Calculated properties

DFT (PBE) run on CdZnS₂ [P3m1], +2.4% biaxial (101̄0) strain at constant perpendicular cell length finished: m_e* = 0.13 m₀
GLLB-SC run on GaAlN₂ [Pmn2₁] finished: m_e* = 0.26 m₀
DFT (PBEsol) run on CdSnO₃ [C2/m], biaxially strained by -1.2% in the (001) plane finished: m_e* = 0.13 m₀
DFT (PBEsol) run on TlPbI₃ [Pm3̄m] finished: m_e* = 0.17 m₀
DFT (PBEsol) run on SnSi₄Ge₅ [I4̄], uniaxially strained by -1% along [100] finished: m_e* = 0.26 m₀
DFT (PBEsol) run on BAlN₂ [C2] finished: m_e* = 0.89 m₀
DFT (PBE) run on Cs₄P₃Br₃ [Cm] (remark: doubtful) finished: m_e* = 1.59 m₀
DFT (PBEsol) run on Pb₃SnTi₂O₉ [Cmmm] (remark: doubtful) finished: m_e* = 1.17 m₀
DFT (PBE) run on Ag₂PbSnSe₄ [I4̄], under +3.38% shear between [110] and [001] (remark: doubtful) finished: m_e* = 0.41 m₀
GFN1-xTB (tight binding) run on W3MoS8 [P-6m2] finished: m_e* = 0.89 m₀
DFT (LDA) run on HfZrO₄ [Pban] finished: m_e* = 0.80 m₀
DFT (PBEsol) run on Ba2LaNbO6 [C2/m] finished: m_e* = 0.77 m₀